Simulation summary

- h-BN (P63/mmc), B on N's site, at the measured lattice, charge +1, spin 1/2, about C1 symmetry, nucleus: N with 3 B at 1.44 to 1.47 Å, 2.81 Å from the atom with the most spin: r2SCAN on HSE06 geometries (remark: the state is in doubt; in a test radical the isotropic part was over 25% off the all-electron value) ¹⁴N isotropic hyperfine coupling constant 10.0 MHz, nitrogen-14 anisotropic hyperfine parameter (A∥ − a)/2 2.61 MHz
- wurtzite aluminum nitride (P6_3mc, no. 186), pair made of a sulfur substitutional on nitrogen and an aluminum vacancy, charge +1, spin 3/2, about Cs symmetry, nucleus: N with 4 Al at 1.89 Å, 2.87 Å from the atom with the most spin, mean of 2 alike: DD-PBE0 on HSE06 geometries (remark: the ground state is unsure) ¹⁴N isotropic hyperfine coupling constant 1.39 MHz, nitrogen-14 anisotropic hyperfine parameter (A∥ − a)/2 0.79 MHz, CQ(¹⁴N) 0.12 MHz, site spin magnetisation (Voronoi-cell integration) 0.040 electrons
- hexagonal gallium(III) nitride, pair made of a manganese substitutional on gallium and a nitrogen interstitial, charge 0, spin 5/2, about C1 symmetry, nucleus: N with 1 N at 1.30 Å, 2 Ga at 1.96 to 1.98 Å and 1 Mn at 2.01 Å, part of the defect, 2.01 Å from the atom with the most spin: DD-PBE0 on HSE06 geometries (remark: a state with opposed spins is lower; not HSE06's ground state) ¹⁴N isotropic hyperfine coupling constant 0.44 MHz, nitrogen-14 anisotropic hyperfine parameter (A∥ − a)/2 2.84 MHz, CQ(¹⁴N) -1.92 MHz, site spin magnetisation (Voronoi-cell integration) 0.144 electrons
- β-Si3N4 (P63/m), C on Si's site next to Hf on Si's site, charge -3, spin 1/2, about C1 symmetry, nucleus: N with 1 C at 1.38 Å, 1 Si at 1.70 Å and 1 Hf at 2.03 Å, 1.38 Å from the atom with the most spin: HSE06 ¹⁴N isotropic hyperfine coupling constant -1.80 MHz, nitrogen-14 anisotropic hyperfine parameter (A∥ − a)/2 4.85 MHz, CQ(¹⁴N) 2.14 MHz, EFG asymmetry parameter η 0.42, site spin magnetisation (Voronoi-cell integration) 0.120 electrons, l = 1 component of the spin population in the atom's PAW sphere 0.046 electrons